Calculated properties

Formula & Space group & System & Method & Electron affinity [eV] \\
\hline
tetradymite-type Sb$_{2}$SeTe$_{2}$ & #166 & two-dimensional structure, N = 3 layers & r2SCAN+D4 & 4.31 \\